r2SCAN + Boltzmann transport with a constant mean free path run on Ga2InAu2 (P6_3/mmc), cell and coordinates from the r²SCAN meta-GGA (remark: this method missed its lab check; the bands' parts of the mean Hall coefficient nearly cancel, so unequal scattering could change even its sign) finished: 295 K Hall concentration (unsigned, from the mean Hall coefficient) = 11.5 ×10²² cm⁻³, Hall mobility at 295 K normalized to a 1 nm mean free path = 0.442 cm² V⁻¹ s⁻¹
LAK + Boltzmann transport with a constant mean free path run on PtGe2 (Pnnm), r2SCAN structure, axes c < a < b (remark: the same calculation in r2SCAN missed its lab check) finished: 295 K Hall concentration (unsigned, from the mean Hall coefficient) = 1.10 ×10²² cm⁻³, Hall mobility at 295 K normalized to a 1 nm mean free path = 3.22 cm² V⁻¹ s⁻¹
r2SCAN with spin–orbit coupling + Boltzmann transport with a constant mean free path run on InNi2Y2 (Cmmm), relaxed using the r2SCAN functional, c the shortest axis and b the longest (remark: the same calculation in r2SCAN missed its lab check; so anisotropic that a polycrystal's value can lie far from the mean) finished: 295 K Hall concentration (unsigned, from the mean Hall coefficient) = 8.46 ×10²² cm⁻³, Hall mobility at 295 K normalized to a 1 nm mean free path = 0.508 cm² V⁻¹ s⁻¹
HSE06 + Boltzmann transport with a constant mean free path run on V5SiB2 (I4/mcm), cell and coordinates from the r²SCAN meta-GGA (remark: the same calculation in r2SCAN missed its lab check) finished: 295 K Hall concentration (unsigned, from the mean Hall coefficient) = 1.36 ×10²² cm⁻³, Hall mobility at 295 K normalized to a 1 nm mean free path = 2.76 cm² V⁻¹ s⁻¹
r2SCAN + Boltzmann transport with a constant mean free path run on Pt2Si3 (P6_3/mmc), cell and coordinates from the r²SCAN meta-GGA (remark: this method missed its lab check) finished: 295 K Hall concentration (unsigned, from the mean Hall coefficient) = 3.70 ×10²² cm⁻³, Hall mobility at 295 K normalized to a 1 nm mean free path = 1.27 cm² V⁻¹ s⁻¹
PBEsol + Boltzmann transport with a constant mean free path run on ScNiGe (Pnma), r2SCAN structure, axes b < a < c (remark: the same calculation in r2SCAN missed its lab check; so anisotropic that a polycrystal's value can lie far from the mean) finished: 295 K Hall concentration (unsigned, from the mean Hall coefficient) = 2.26 ×10²² cm⁻³, Hall mobility at 295 K normalized to a 1 nm mean free path = 1.67 cm² V⁻¹ s⁻¹
LAK + Boltzmann transport with a constant mean free path run on ZrSi2-type HfGe2, relaxed using the r2SCAN functional, c the shortest axis and b the longest (remark: the same calculation in r2SCAN missed its lab check; so anisotropic that a polycrystal's value can lie far from the mean) finished: 295 K Hall concentration (unsigned, from the mean Hall coefficient) = 0.302 ×10²² cm⁻³, Hall mobility at 295 K normalized to a 1 nm mean free path = 9.63 cm² V⁻¹ s⁻¹
HSE06 + Boltzmann transport with a constant mean free path run on Ni3Sn-type AlLa3, cell and coordinates from the r²SCAN meta-GGA (remark: the same calculation in r2SCAN missed its lab check) finished: 295 K Hall concentration (unsigned, from the mean Hall coefficient) = 5.23 ×10²² cm⁻³, Hall mobility at 295 K normalized to a 1 nm mean free path = 0.783 cm² V⁻¹ s⁻¹
HSE06 + Boltzmann transport with a constant mean free path run on Hf3As2 (Pnma), r2SCAN structure, axes b < c < a (remark: the same calculation in r2SCAN missed its lab check) finished: 295 K Hall concentration (unsigned, from the mean Hall coefficient) = 0.556 ×10²² cm⁻³, Hall mobility at 295 K normalized to a 1 nm mean free path = 3.34 cm² V⁻¹ s⁻¹
r2SCAN with spin–orbit coupling + Boltzmann transport with a constant mean free path run on Re4YSi2 (P4_2/mnm), cell and coordinates from the r²SCAN meta-GGA (remark: the same calculation in r2SCAN missed its lab check; so anisotropic that a polycrystal's value can lie far from the mean) finished: 295 K Hall concentration (unsigned, from the mean Hall coefficient) = 7.44 ×10²² cm⁻³, Hall mobility at 295 K normalized to a 1 nm mean free path = 0.479 cm² V⁻¹ s⁻¹
r2SCAN with spin–orbit coupling + Boltzmann transport with a constant mean free path run on ZnPdY (Pnma), DFT-r2SCAN optimised structure, b_0 < a_0 < c_0 (remark: the same calculation in r2SCAN missed its lab check; so anisotropic that a polycrystal's value can lie far from the mean) finished: 295 K Hall concentration (unsigned, from the mean Hall coefficient) = 2.82 ×10²² cm⁻³, Hall mobility at 295 K normalized to a 1 nm mean free path = 1.37 cm² V⁻¹ s⁻¹
r2SCAN + Boltzmann transport with a constant mean free path run on PdBaSi (P2_13), cell and coordinates from the r²SCAN meta-GGA (remark: this method missed its lab check) finished: 295 K Hall concentration (unsigned, from the mean Hall coefficient) = 0.417 ×10²² cm⁻³, Hall mobility at 295 K normalized to a 1 nm mean free path = 3.25 cm² V⁻¹ s⁻¹